Calculated properties

[r2SCAN] tetragonal CaZn3Ga (space group I4mm, tetragonal), on the lattice of SrZn3Ga: resistivity times mean free path, ρλ (along c) = 11.41 10⁻¹⁶ Ω m²
[PBEsol] tetragonal NbB2 (space group I4_1/amd, tetragonal): resistivity times mean free path, ρλ (along c) = 6.545 10⁻¹⁶ Ω m²
[PBEsol] tetragonal RhIn2 (space group I4/mcm, tetragonal): resistivity times mean free path, ρλ (along c) = 14.71 10⁻¹⁶ Ω m², Poisson's ratio (Hill average) = 0.304, longitudinal speed of sound in a polycrystal = 3.990 km/s, transverse speed of sound in a polycrystal = 2.118 km/s, elastic Debye temperature = 261.6 K
[r2SCAN] tetragonal Ti2VWN2 (space group P4mm, tetragonal), on the lattice of Ti2TaWN2: resistivity times mean free path, ρλ (along c) = 29.74 10⁻¹⁶ Ω m²
[r2SCAN] hexagonal La2PdCuGe2 (space group P-6m2, hexagonal), on the lattice of La2NiCuGe2: resistivity times mean free path, ρλ (along c) = 461.1 10⁻¹⁶ Ω m²
[r²SCAN+D3(BJ)-ATM] SrAg2GaSi (space group I4mm): resistivity times mean free path, ρλ (along c) = 10.71 10⁻¹⁶ Ω m²
[PBEsol] hexagonal MgSi5 (space group P-6m2, hexagonal): resistivity times mean free path, ρλ (along c) = 6.258 10⁻¹⁶ Ω m²
[PBEsol] tetragonal CaZrCu2 (space group P4/mmm, tetragonal): resistivity times mean free path, ρλ (along c) = 32.43 10⁻¹⁶ Ω m², Poisson's ratio (Hill average) = 0.302, longitudinal speed of sound in a polycrystal = 4.512 km/s, transverse speed of sound in a polycrystal = 2.403 km/s, elastic Debye temperature = 299.4 K